Simulation summary

[RPBE//rev-vdW-DF2] the reaction Nb(CH3)2* → Nb(CH3)* + CH3* on Si-terminated NbSi2(10-12) (remark: this method puts whole depositions too far uphill; a bond is so stretched that an adsorbate may be little more than its pieces): reaction energy at infinite separation of the adsorbed species = -0.61 eV
[r²SCAN+rVV10] freestanding anatase-phase (I41/amd) TiO2 nanosheet with (101) faces and 4 cation layers, 2×1 cell, with 2 × (O replaced by 2 F) on each face per 39 Å² cell (remark: not checked against measurements; the k-mesh can miss a band edge): electron affinity (EA) based on the bulk conduction band edge, averaged over the top and bottom surfaces = 6.99 eV
[ωB97M-V//ωB97X-D3(BJ)] gas-phase dissociation Ru(C6H6)(C4H6)⁻ → Ru(C6H6)⁻ + 1,3-C4H6, ligand: butadiene (remark: not checked against measurements; the ion is at best metastable): dissociation energy (T = 0 K) = 2.46 eV
[PBE0-D3(BJ)//ωB97X-D3(BJ)] electron-impact dissociative attachment of SF5Br gas forming SF4Br and F⁻ (remark: not checked against measurements; a species has a lower, rearranged form): thermodynamic threshold energy at 0 K = 0.87 eV
[rev-vdW-DF2] Ru(cyclo[C(CHCH3)CHCHCHCHCH])(chd) adsorbed on Ru(0001), chd: 1,3-cyclohexadiene: q_ads (Bader) = -0.74 e, Δφ on adsorption at 1.59 nm² per adsorbate = -1.27 eV, maximum harmonic vibrational wavenumber of the adsorbate = 3072 cm-1
[r²SCAN on r²SCAN+rVV10 geometries] amorphous organosilicate dielectric (SiCOH) averaging 0.33 methyl groups per silicon atom (simulated as Si30C10O55H30), reaction Si-CH3 + HF → Si-F + CH4 of one molecule with one Si-CH3 bond, at one 1.84 Å bond picked as typical, with the attacked Si bonded to 3 O and 1 C, and the leaving C to 3 H and 1 Si at angles of 111°, 111° and 111° to the bond (remark: not checked against measurements; the glass is a bond-switching model): energy of the unreacted molecule adjacent to the bond vs. the isolated molecule and guest-free glass = -0.45 eV
[r²SCAN+rVV10] W_6/α-cristobalite SiO2(101), F coverage 4.9 per nm² (remark: this method missed its lab check; reactions weren't searched for, so a lower one may exist): energy of the surface-bond-breaking configuration relative to the lowest-energy intact configuration = -2.51 eV
[DD-RSH-CAM] h-BN (P63/mmc), interstitial Pt (remark: a lower state may be missing; this method missed its lab check): max. stable charge state q = 2 e, lowest stable charge state q = -2 e
[RPBE on rev-vdW-DF2 geometries] one Y atom on suspended single-layer 1H-TaS2 with one O substituting for S on the upper side (remark: the same calculation in r2SCAN+rVV10 missed its lab check): maximum binding energy over all sites, relative to the free atom (positive = bound) = 6.46 eV, energy at the top of the pass-through barrier, relative to the atom far from the sheet = -2.73 eV, most favorable site energy, adatom on the perfect sheet as reference = -0.59 eV, transition-state energy of through-layer migration, adatom on the pristine layer as reference = 3.14 eV
[LAK with a full core hole on r²SCAN geometries] amorphous multicomponent oxide with In, Ga and Zn cations in a mole ratio of 3:1:1, O atom (neighbours Zn at 1.89 Å (which has 3 O), Zn at 1.97 Å (4 O), Zn at 2.04 Å (4 O), Zn at 2.12 Å (4 O); 3.14 Å from the defect) at an O vacancy (charge +2; the missing O was bonded to 1 In and 3 Zn; nearest metals Zn at 2.2 Å, Zn at 2.6 Å, In at 2.7 Å, Zn at 2.7 Å and Zn at 3.3 Å) (remark: such values missed their lab check; a learned potential made the glass): O K-edge XANES onset shift (same atom, with defect minus without) = -0.26 eV, defect-induced shift of the same atom's O K-edge absorption centroid = 0.10 eV
[harmonic transition-state theory on rev-vdW-DF2] Si3H8* decomposition to SiH3SiH2* + SiH3* on an Si-terminated MnP-type RhSi(011) slab with axes labelled so that b < a < c (remark: this method missed its lab check on barriers; it probably has a faster way to split; only an estimate, as no saddle converged): log10 of the rate constant of the forward reaction in s⁻¹ at 200 °C = 5.9, log10 of the rate constant of the forward reaction in s⁻¹ at 300 °C = 7.3, log10 of the rate constant of the forward reaction in s⁻¹ at 400 °C = 8.3, log10 of the reaction probability per gas-surface collision at 300 °C = -1.9
[PBE0-D3(BJ)//ωB97X-D3(BJ)] e + IrOF4 → F + IrOF3+ + 2e (dissociative ionization, gas phase) (remark: not checked against measurements): thermodynamic threshold energy at 0 K = 13.86 eV